crystal & symmetry & method & remark & E − E(C2/m) [meV atom⁻¹] \\
\hline
perovskite LuGaO$_{3}$ & - & r²SCAN & - & -130.5 \\
PdSnSe4 & P21/c & HSE06 & doubtful: it includes the strain energy of another functional's geometry & 131.2 \\
1T-NbTe2 & P-3m1 & OFR2 & doubtful: it includes the strain energy of another functional's geometry & 36.67 \\
AsSb & P63/mmc & HSE06+D3(BJ) & doubtful: it includes the strain energy of another functional's geometry & 139.4 \\
Pd1 Si2 & Pnnm & LDA & doubtful: it includes the strain energy of another functional's geometry & -48.29 \\
SrHOCl & P63mc & RPA@r2SCAN & - & -8.33 \\
wurtzite InSb & - & r2SCAN+D3(BJ) & doubtful: it includes the strain energy of another functional's geometry & -339.4 \\
CuS & F-43m & WC & doubtful: it includes the strain energy of another functional's geometry & -58.81 \\
Cr1 Nb3 & P6$_{3}$/mmc & AM05 & doubtful: it includes the strain energy of another functional's geometry & 68.71 \\
O3 Sc2 & R$\bar{3}$c & LDA & doubtful: it includes the strain energy of another functional's geometry & -45.86 \\
Gd2 O3 & P$\bar{4}$m2 & SevenNet-l3i5 (machine-learned potential) & - & 184.3 \\
La1 O2 & P4$_{2}$/mnm & SevenNet-l3i5 (machine-learned potential) & - & 425.8 \\